According to r2SCAN with HSE06 band edges, Sc3In on amorphous Al2O3 (remark: a learned potential made the glass; doubtful) has a p-SBH of 4.91 eV.
According to r2SCAN+rVV10, In2AlN3 in Cmc21 has a net magnetic moment μ of 0.00 μB per atom.
According to r2SCAN+rVV10 with HSE06 band edges, ZrO₂(001) [P4₂/nmc] contacted by YSi₂(101̄0) [P6/mmm] (remark: this method failed a lab check: a barrier's change between two metals on one substrate) has an n-SBH of 1.22 eV and a p-SBH of 4.47 eV.
At the r2SCAN+rVV10 level, Al(111) [Fm3̄m] on a ScNi₂(111) [Fd3̄m] substrate shows a W_sep of 4.44 J/m2, a closest atomic contact across the interface of 2.42 angstrom and a contact potential across the interface of -0.686 eV.